First-principles data

O-site N with added H close to the a-Al2O3/a-In3GaZn2O8 interface, d_int = 6.9 Å (in a-In3GaZn2O8, from interface #1) by TASK (remark: one site in one model; shallow levels aren't counted; includes a wider rearrangement of the stack; a more oxidized form may be more stable; its depth differs with its charge) => stable charge state at the VBM of amorphous In3GaZn2O8 6 e, stable charge state at the CBM of amorphous In3GaZn2O8 0.00 e